Calculated properties

HSE06 gives Nb on the vanadium site in V2O5 (Pnma) (site 4c at 0.37 0.25 0.02) a charge-state transition level (2+/0) referenced to the VBM of 1.26 eV and a charge-state transition level (2+/0) under the CBM of 2.30 eV.
r²SCAN predicts that Cl on the O site adjacent to Ti on the Ga site in monoclinic Ga2O3 has a charge-state transition level (2+/+) referenced to the VBM of 2.37 eV.